Computed values

- CsZr2N3 (P-3m1): r2SCAN shear modulus 75 GPa, Young's modulus 189 GPa
- tetragonal Ni₂Si₂Y (#139): r2SCAN shear modulus 77 GPa, Young's modulus 196 GPa
- monoclinic Nb₂O₅(100) covered by C49 ZrSi₂(001): r²SCAN+rVV10 with HSE06 band edges (remark: this method failed a lab check: a barrier's change between two metals on one substrate) electron barrier 0.266 eV, hole barrier 3.84 eV
- interface of Mg₀.₂₅Zn₀.₇₅Se with Al₀.₆₈₇₅In₀.₃₁₂₅P, (110) orientation, at the in-plane lattice constant of GaAs₀.₆₈₇₅P₀.₃₁₂₅: HSE06 + SOC hole barrier from the first layer into the second -0.293 eV, theoretical first layer's gap 2.54 eV, theoretical second layer's gap 2.18 eV
- P3121 AlPO4(0001) on P3121 GaPO4(0001): r²SCAN+rVV10 shortest distance across 1.74 Å
- monoclinic CuAl(101̄)/cubic ZnS(110) stack: r²SCAN+rVV10 shortest distance across 2.27 Å, interface dipole -0.422 eV
- ε-GaSe(0001)/orthorhombic YCuS₂(001) junction, fit 2: r²SCAN+rVV10 with HSE06 band edges valence offset (film less substrate) 0.217 eV, conduction offset (film less substrate) -0.654 eV
- Fm-3m Ag(110) on Pm-3m BaSnO3(110), fit 2: r²SCAN+rVV10 (remark: this method failed a lab check: work of separation) work of separation 1.21 J/m²
- Im-3m Mo(110) on P63/mmc WS2(0001): r²SCAN+rVV10 with HSE06 band edges (remark: this method failed a lab check: a barrier's change between two metals on one substrate) electron barrier 0.581 eV, hole barrier 0.923 eV
- ZrNi2RuBe2 (Cmmm), (021) surface, no spin: r2SCAN work function 4.30 eV
- B1 KF(100)/3R-CuCrO₂(11̄02) junction: r²SCAN+rVV10 with HSE06 band edges valence offset (film less substrate) -4.40 eV, conduction offset (film less substrate) 0.740 eV
- tetragonal ScVO₄(100)/tetragonal SnO₂(110) junction: r²SCAN+rVV10 with HSE06 band edges valence offset (film less substrate) -0.151 eV, conduction offset (film less substrate) 1.14 eV
- tetragonal PbF₄(001)/B1 LiF(100) junction: r²SCAN+rVV10 with HSE06 band edges valence offset (film less substrate) -2.13 eV, conduction offset (film less substrate) -10.2 eV
- bcc Cs(110)/cubic MgAu(110) stack: r²SCAN+rVV10 work of separation 0.725 J/m², shortest distance across 3.40 Å, contact potential -2.04 eV
- orthorhombic NiGe(001)/rhombohedral Ga₂O₃(011̄2) stack: r²SCAN+rVV10 shortest distance across 1.84 Å, interface dipole -0.109 eV
- orthorhombic LaOS(201)/tetragonal Ba₂CaWO₆(001) junction: r²SCAN+rVV10 with HSE06 band edges valence offset (film less substrate) 2.52 eV, conduction offset (film less substrate) 0.786 eV
- F-43m BeSe(100) on 4H SiC(11-20): r²SCAN+rVV10 work of separation 1.76 J/m², shortest distance across 1.76 Å, interface dipole -0.729 eV
- hexagonal AlN(112̄0)/cubic Si(110) junction: r²SCAN+rVV10 with HSE06 band edges valence offset (film less substrate) -2.83 eV, conduction offset (film less substrate) 1.70 eV [experimental value: the interface of Si with AlN: valence band offset = 2.8 eV (in size, film, XPS), conduction band offset = 2.3 eV (AlN's edge is the higher, film, evaluated from XPS band alignment)]
- cubic HgF₂(111) covered by trigonal NiTe₂(0001): r²SCAN+rVV10 with HSE06 band edges (remark: this method failed a lab check: a barrier's change between two metals on one substrate) electron barrier 0.00563 eV, hole barrier 2.48 eV
- tetragonal Cd₃GeO₅ (#129), (1 0 0) facet: r2SCAN surface energy 0.97 J/m²
- orthorhombic B₄Hf₂InMg (#25): r2SCAN energy of formation -0.63 eV per atom
- bilayer with ZrNBr on top of HgI₂: r²SCAN+rVV10 binding energy 9.59 meV/Å², spacing 3.63 Å, interface dipole -0.0344 eV
- B1 MgO(100)/cubic MgS(100) junction: r²SCAN+rVV10 with HSE06 band edges valence offset (film less substrate) -0.972 eV, conduction offset (film less substrate) 1.89 eV
- face-centered cubic Au(111)/monoclinic BiO₂(100) stack: r²SCAN+rVV10 (remark: this method failed a lab check: work of separation) work of separation 0.467 J/m²